Calculated properties

We ran ωB97X-D3(BJ) on the protonolysis reaction TiF4 + (CH3)3CNH2 → Ti((CH3)3CNH)F3 + HF in the gas phase and found that its Δ‡S at 298 K and 1 bar (singlet PES, referenced to separated reactants) is -161.7 J/(mol K) and its ΔZPE‡ (singlet, relative to separated reactants) is -2.2 kJ/mol.
When the gas-phase reaction HfCpCl3 + cyclo[OSiH2OSiH2OSiH2] → Hf(OSiH2OSiH2OSiH2Cl)CpCl2 (second reactant: a molecular model of a siloxane ring of three Si; surface modeled: silica) is calculated with ωB97X-D3(BJ), the Δ‡S at 298 K and 1 bar (singlet PES, referenced to separated reactants) is -205.6 J/(mol K) and the ΔZPE‡ (singlet, relative to separated reactants) is 4.4 kJ/mol.
When the gas-phase reaction Hf(CH3O)3Cp + Si(OH)(NH2)3 → Hf(OSi(NH2)3)(CH3O)3 + CpH (second reactant: a molecular model of a silanol on nitride; surface modeled: silicon nitride) is calculated with ωB97X-D3(BJ) (remark: another of the model's groups binds in the highest saddle, which may lie too low), the Δ‡S at 298 K and 1 bar (singlet PES, referenced to separated reactants) is -218.5 J/(mol K) and the ΔZPE‡ (singlet, relative to separated reactants) is -7.8 kJ/mol.
When the gas-phase reaction Hf(N(CH3)2)3Cp + SiH3OH → Hf(N(CH3)2)2(OSiH3)Cp + HN(CH3)2 (second reactant: a molecular model of a lone silanol, in its smallest model; surface modeled: silica) is calculated with ωB97X-D3(BJ), the Δ‡S at 298 K and 1 bar (singlet PES, referenced to separated reactants) is -202.9 J/(mol K) and the ΔZPE‡ (singlet, relative to separated reactants) is 7.8 kJ/mol.
We ran ωB97X-D3(BJ) on the gas-phase reaction WCl5 + cyclo[OSiH2OSiH2OSiH2] → W(OSiH2OSiH2OSiH2Cl)Cl4 (second reactant: a molecular model of a siloxane ring of three Si; surface modeled: silica) and found that its S(TS) − S(separated reactants) at 298 K and 1 bar on the doublet spin surface is -184.1 J/(mol K) and its ZPE(TS) − ΣZPE(isolated reactants) for the doublet path is 3.9 kJ/mol.
We ran ωB97X-D3(BJ) on the gas-phase reaction RuO4 + HOSiH2OSiH2OH → RuO3(OSiH2OSiH2OH)(OH) (path: proton relay through the neighboring OH; second reactant: a molecular model of a pair of neighbouring silanols; surface modeled: silica) and found that its Δ‡S at 298 K and 1 bar (singlet PES, referenced to separated reactants) is -197.6 J/(mol K) and its ΔZPE‡ (singlet, relative to separated reactants) is -4.1 kJ/mol.
When the abstraction reaction RhCl3 + SiH3 → RhCl2 + SiH3Cl in the gas phase is calculated with ωB97X-D3(BJ) (remark: a ground state's spin is unsure), the S(TS) − S(separated reactants) at 298 K and 1 bar on the doublet spin surface is -153.8 J/(mol K) and the ZPE(TS) − ΣZPE(isolated reactants) for the doublet path is 12.4 kJ/mol.
We ran ωB97X-D3(BJ) on the formation of Mo(OH)2F2 from MoO2F2 and H2 via gas-phase addition and found that its Δ‡S at 298 K and 1 bar (singlet PES, referenced to separated reactants) is -128.0 J/(mol K) and its ΔZPE‡ (singlet, relative to separated reactants) is 9.4 kJ/mol.
When the gas-phase reaction MoF6 + cyclo[CH2SiH2CH2SiH2] → Mo(CH2SiH2CH2SiH2F)F5 (second reactant: a molecular model of a carbosilane ring of two Si; surface modeled: a low-k organosilicate) is calculated with ωB97X-D3(BJ), the Δ‡S at 298 K and 1 bar (singlet PES, referenced to separated reactants) is -176.4 J/(mol K) and the ΔZPE‡ (singlet, relative to separated reactants) is 9.0 kJ/mol.
When the gas-phase ligand exchange Cu(dmap)2 + SiH2Cl2 → Cu(dmap)Cl + SiH2ClOCH(CH2N(CH3)2)(CH3) (dmap: 1-dimethylamino-2-propoxide) is calculated with ωB97X-D3(BJ), the S(TS) − S(separated reactants) at 298 K and 1 bar on the doublet spin surface is -201.3 J/(mol K) and the ZPE(TS) − ΣZPE(isolated reactants) for the doublet path is 9.4 kJ/mol.
We ran ωB97X-D3(BJ) on the gas-phase reaction MoF6 + Si(NH2)4 → Mo(NH2)F5 + SiF(NH2)3 (second reactant: a molecular model of an amino group; surface modeled: silicon nitride) and found that its Δ‡S at 298 K and 1 bar (singlet PES, referenced to separated reactants) is -183.2 J/(mol K) and its ΔZPE‡ (singlet, relative to separated reactants) is 13.3 kJ/mol.
When the gas-phase protolysis Ru(CH3)Cp(CO)2 + CH3OH → Ru(CH3O)Cp(CO)2 + CH4 is calculated with ωB97X-D3(BJ), the Δ‡S at 298 K and 1 bar (singlet PES, referenced to separated reactants) is -160.7 J/(mol K) and the ΔZPE‡ (singlet, relative to separated reactants) is -10.9 kJ/mol.
When the gas-phase oxidative addition Ir(acac)(cod) + HI → IrH(acac)(cod)I (acac: acetylacetonate, cod: 1,5-cyclooctadiene) is calculated with ωB97X-D3(BJ), the Δ‡S at 298 K and 1 bar (singlet PES, referenced to separated reactants) is -162.4 J/(mol K) and the ΔZPE‡ (singlet, relative to separated reactants) is 7.4 kJ/mol.
When the gas-phase reaction WF6 + cyclo[OSiH2OSiH2OSiH2] → W(OSiH2OSiH2OSiH2F)F5 (second reactant: a molecular model of a siloxane ring of three Si; surface modeled: silica) is calculated with ωB97X-D3(BJ), the Δ‡S at 298 K and 1 bar (singlet PES, referenced to separated reactants) is -168.8 J/(mol K) and the ΔZPE‡ (singlet, relative to separated reactants) is 6.2 kJ/mol.
We ran ωB97X-D3(BJ) on the gas-phase reaction Ru(dmbd)(CO)2 + C6H5OH → RuH(OC6H5)(dmbd)(CO)2 (second reactant: a molecular model of a phenolic hydroxyl; surface modeled: an oxidised carbon mask, or a resist; dmbd: 2,3-dimethylbutadiene) and found that its Δ‡S at 298 K and 1 bar (singlet PES, referenced to separated reactants) is -192.6 J/(mol K) and its ΔZPE‡ (singlet, relative to separated reactants) is -9.0 kJ/mol.
When the gas-phase protolysis WOCl4 + (CH3)2NNH2 → WO(CH3N(CH3)NH)Cl3 + HCl is calculated with ωB97X-D3(BJ), the Δ‡S at 298 K and 1 bar (singlet PES, referenced to separated reactants) is -194.9 J/(mol K) and the ΔZPE‡ (singlet, relative to separated reactants) is -5.6 kJ/mol.
When the gas-phase abstraction SnCl4 + H → SnCl3 + HCl is calculated with ωB97X-D3(BJ), the S(TS) − S(separated reactants) at 298 K and 1 bar on the doublet spin surface is -76.7 J/(mol K) and the ZPE(TS) − ΣZPE(isolated reactants) for the doublet path is 1.9 kJ/mol.
We ran ωB97X-D3(BJ) on the gas-phase reaction HCl + Si(OCH3)(OSiH3)3 → CH3OH + SiCl(OSiH3)3 (second reactant: a molecular model of a methoxy group; surface modeled: silica) and found that its Δ‡S at 298 K and 1 bar (singlet PES, referenced to separated reactants) is -189.6 J/(mol K) and its ΔZPE‡ (singlet, relative to separated reactants) is 18.7 kJ/mol.
When the gas-phase abstraction Ir(EtCp)(chd) + H → Ir(cyclo[C(CHCH3)CHCHCHCH])(chd) + H2 (chd: 1,3-cyclohexadiene) is calculated with ωB97X-D3(BJ), the S(TS) − S(separated reactants) at 298 K and 1 bar on the doublet spin surface is -94.7 J/(mol K) and the ZPE(TS) − ΣZPE(isolated reactants) for the doublet path is -7.4 kJ/mol.
When the vapor-phase conversion of Ir(CH2CHCH2)(CO)2 into IrH(CH2CHCH2)(NH2)(CO)2 via NH3 oxidative addition is calculated with ωB97X-D3(BJ), the Δ‡S at 298 K and 1 bar (singlet PES, referenced to separated reactants) is -148.8 J/(mol K) and the ΔZPE‡ (singlet, relative to separated reactants) is -2.1 kJ/mol.
When the gas-phase protolysis RuCp2 + HCl → RuCpCl + CpH is calculated with ωB97X-D3(BJ), the Δ‡S at 298 K and 1 bar (singlet PES, referenced to separated reactants) is -123.1 J/(mol K) and the ΔZPE‡ (singlet, relative to separated reactants) is 6.8 kJ/mol.
When the gas-phase abstraction AlF3 + SiH3 → AlF2 + SiH3F is calculated with ωB97X-D3(BJ), the S(TS) − S(separated reactants) at 298 K and 1 bar on the doublet spin surface is -130.7 J/(mol K) and the ZPE(TS) − ΣZPE(isolated reactants) for the doublet path is 7.8 kJ/mol.
We ran ωB97X-D3(BJ) on the protonolysis reaction NbF5(g) + HI(g) → NbF4I(g) + HF(g) and found that its Δ‡S at 298 K and 1 bar (singlet PES, referenced to separated reactants) is -138.2 J/(mol K) and its ΔZPE‡ (singlet, relative to separated reactants) is -0.4 kJ/mol.
When the gas-phase abstraction Ir(MeCp)(cod) + OH → Ir(cyclo[C(CH2)CHCHCHCH])(cod) + H2O (cod: 1,5-cyclooctadiene) is calculated with ωB97X-D3(BJ), the S(TS) − S(separated reactants) at 298 K and 1 bar on the doublet spin surface is -150.4 J/(mol K) and the ZPE(TS) − ΣZPE(isolated reactants) for the doublet path is -3.4 kJ/mol.
We ran ωB97X-D3(BJ) on the reaction of MoOCl3 with Si2H6 to form MoO(SiH3)Cl2 and SiH3Cl in the gas phase and found that its S(TS) − S(separated reactants) at 298 K and 1 bar on the doublet spin surface is -188.6 J/(mol K) and its ZPE(TS) − ΣZPE(isolated reactants) for the doublet path is 9.8 kJ/mol.
When the gas-phase ligand-exchange reaction MoCl4 + SiH(CH3)3 → MoHCl3 + SiCl(CH3)3 is calculated with ωB97X-D3(BJ), the entropy of activation at 298 K and 1 bar relative to the separated reactants on the triplet path is -170.3 J/(mol K) and the zero-point energy contribution to the activation enthalpy relative to the separated reactants on the triplet pathway is 3.8 kJ/mol.
When the gas-phase reaction Si(CH3)3(NHSi(CH3)3) + Si(OH)(OSiH3)3 → Si(OH)(CH3)3 + Si(CH3)3(NHSi(OSiH3)3) (second reactant: a molecular model of a lone silanol; surface modeled: silica) is calculated with ωB97X-D3(BJ), the Δ‡S at 298 K and 1 bar (singlet PES, referenced to separated reactants) is -279.5 J/(mol K) and the ΔZPE‡ (singlet, relative to separated reactants) is 17.8 kJ/mol.
When the gas-phase reaction HfI4 + Si(OSiH3)3 → HfI3 + SiI(OSiH3)3 (second reactant: a molecular model of an E′ centre, which is a threefold Si with an unpaired electron; surface modeled: silica) is calculated with ωB97X-D3(BJ) (remark: another of the model's groups binds in the highest saddle, which may lie too low), the S(TS) − S(separated reactants) at 298 K and 1 bar on the doublet spin surface is -220.0 J/(mol K) and the ZPE(TS) − ΣZPE(isolated reactants) for the doublet path is 5.1 kJ/mol.
We ran ωB97X-D3(BJ) on the gas-phase reaction Ru(chd)(CO)2 + C6H5OH → RuH(OC6H5)(chd)(CO)2 (second reactant: a molecular model of a phenolic hydroxyl; surface modeled: an oxidised carbon mask, or a resist; chd: 1,3-cyclohexadiene) and found that its Δ‡S at 298 K and 1 bar (singlet PES, referenced to separated reactants) is -190.3 J/(mol K) and its ΔZPE‡ (singlet, relative to separated reactants) is -9.3 kJ/mol.
We ran ωB97X-D3(BJ) on the reaction of SiH(CH3)3 with SiH4 to form CH3SiH(CH3)SiH3 and CH4 in the gas phase and found that its Δ‡S at 298 K and 1 bar (singlet PES, referenced to separated reactants) is -125.1 J/(mol K) and its ΔZPE‡ (singlet, relative to separated reactants) is -1.1 kJ/mol.
We ran ωB97X-D3(BJ) on the protonolysis reaction Rh(CH2CHCH2)(CO)2(g) + N2H4(g) → Rh(NH2NH)(CO)2(g) + CH3CHCH2(g) and found that its Δ‡S at 298 K and 1 bar (singlet PES, referenced to separated reactants) is -164.5 J/(mol K) and its ΔZPE‡ (singlet, relative to separated reactants) is -7.2 kJ/mol.
When the gas-phase protolysis WOCl4 + (CH3)3CNH2 → WO((CH3)3CNH)Cl3 + HCl is calculated with ωB97X-D3(BJ), the Δ‡S at 298 K and 1 bar (singlet PES, referenced to separated reactants) is -179.3 J/(mol K) and the ΔZPE‡ (singlet, relative to separated reactants) is -8.7 kJ/mol.